At the r2SCAN+U+rVV10 level, the (101) surface of NaCrF6 (Pnma) shows a surface energy of 0.2 J/m2.
According to r2SCAN+rVV10, a (0001)-oriented rhombohedral AlSiTe surface (R-3m, no. 166) has a semilocal ionisation energy of 4.64 eV and a semilocal electron affinity of 3.47 eV.
At the r²SCAN level, CaCu5-type Fe5Th shows a net magnetic moment of 1.9 μB/atom.
At the r2SCAN+rVV10 level, monoclinic MgBaLiSiN3 (C2/m, no. 12) shows a volume of 13 Å³/atom.
At the r²SCAN level, monoclinic Ti6CaO12 (C2/m, no. 12) shows a formation energy of -3.3 eV/atom.
At the r²SCAN level, tetragonal Al4Ra (I4/mmm, no. 139) shows a density of 4.49 g/cm³, an energy above competing phases of -81 meV/atom, a cohesive energy of 3.35 eV/atom and a states at Fermi level of 0.23 per eV per atom.
According to r²SCAN, Cs2Br (P42/mnm) has a net magnetic moment of 0.2 μB/atom.
According to r2SCAN+U, monoclinic Fe2Ba3O8 (C2/m, no. 12) has a volume of 16 Å³/atom.
According to the study of a defect (r2SCAN, against HSE06's band edges), potassium replacing radium in tetragonal MgRa2H2O2 (I4/mmm, no. 139) has a dopant's formation energy in mid-gap of 1.94 eV.
According to r²SCAN, tetragonal Zn2Ni12CoRe (P4/mmm, no. 123) has a shear modulus of 104 GPa and a Young's modulus of 270 GPa.
According to r2SCAN+rVV10, a (010)-oriented monoclinic MnMg2N2 surface (C2/m, no. 12) has a surface energy of 1.1 J/m2.
At the r2SCAN+rVV10 level, a (331)-oriented pyrochlore Ce2La2O7 surface (remark: may be polar) shows a surface energy of 1.2 J/m2.
According to r²SCAN, PbHfO3 (Pnma) has a shear modulus of 77 GPa and a Young's modulus of 200 GPa.
At the r²SCAN level, tetragonal W5Ta4 (I4/mmm, no. 139) shows a formation energy of -0.1 eV/atom.
At the r2SCAN+U level, orthorhombic MnMgLiK2O4 (Fddd, no. 70) shows a volume of 15 Å³/atom.
According to r²SCAN, tetragonal LiSi2BO6 (I-42d, no. 122) has a bulk modulus of 73 GPa.